Computed values

Al4 Au3 Ca2 In1 (space group P-4m2, #115) by DFT-PBEsol → average DOS within approximately ±0.4 eV of the Fermi level 0.423 states/eV per atom
palladium (311) surface (space group Fm-3m, #225), 10.5 Å thick film by DFT (r2SCAN) → avg. NN distance r$_{NN}$ 2.702 angstrom, film thickness t from the outermost nuclear positions 9.217 angstrom, closest atom–atom distance 2.672 angstrom
Hf3Zr2CN4 (space group C2/m) by MS0 → average DOS within approximately ±0.4 eV of the Fermi level 0.268 states/eV per atom
As2 Ca1 Mn2 (space group P-3m1, #164), P$_{\mathrm{As}}$, 1/12 substitution by DFT (LDA) → total magnetization of the cell 0.002 Bohr magnetons, largest local spin magnetic moment μ$_{spin}$ 4.209 Bohr magnetons
In2Ga3Al3P8 (space group Pm), neutral Ga-on-In antisite (site 1 of 2), 32-atom cell, from the pure elements by r2SCAN+rVV10 → E$_{form}$ -0.34 eV
silver indium selenide (11-20) surface (space group R3m, #160), 8.6 Å thick film by DFT-PBEsol → calculated E$_{g}$ 0.68 eV; vs experimental value: bulk AgInSe2 (I-42d): band gap = 1.18 eV
ordered In$_{0.875}$Ga$_{0.125}$Te (space group C2, #5), Cd$_{\mathrm{In}}$ (site 5 of 5), 1/14 substitution by hybrid DFT (HSE06) → substitution energy E$_{sub}$ 0.28 eV
Br3 K2 Rb1 (space group P1, #1) by DFT-PBEsol → Debye temperature from elastic constants 151.4 K
Ge1 Mn3 (311) surface (space group Pm-3m, #221), 6.5 Å thick film by DFT-PBEsol (remark: doubtful) → avg. NN distance r$_{NN}$ 2.386 angstrom, film thickness t from the outermost nuclear positions 5.464 angstrom, closest atom–atom distance 2.260 angstrom
Nb3VN4 (space group P3m1), (11-20) surface, 6.2 Å film by DFT (r2SCAN) → E$_{vac}$ − E$_{VBM}$ 4.02 eV
Sc1 Zn3 Zr1, (010) surface slab, ≈13-Å-thick layer with the outermost Sc substituted by Lu, indices in the ordered crystal's lattice basis by DFT-PBEsol → avg. NN distance r$_{NN}$ 2.635 angstrom, thickness between the outermost atoms 10.90 angstrom, distance from a substituent to the closest unsubstituted atom of the slab 2.871 angstrom
Pb3 Se1 Te2 (010) surface (space group C2/c, #15), 13.4 Å thick film by HISS → conduction band minimum below the vacuum level 3.67 eV